Q: What does HSE06 on r2SCAN geometries give for an O atom (bonded to 2 In and 2 Zn; 3.51 Å from the defect) at an O vacancy (charge 0; the missing O was bonded to 3 In and 1 Ga; nearest metals In at 2.0 Å, Ga at 2.0 Å, In at 2.2 Å, In at 2.5 Å and Zn at 3.5 Å) in low-density a-InGaZnO4 (ρ = 4.75 g/cm³) (remark: such values missed their lab check; a learned potential made the glass)?
A: The ¹⁷O quadrupolar coupling constant C_Q is 2.48 MHz.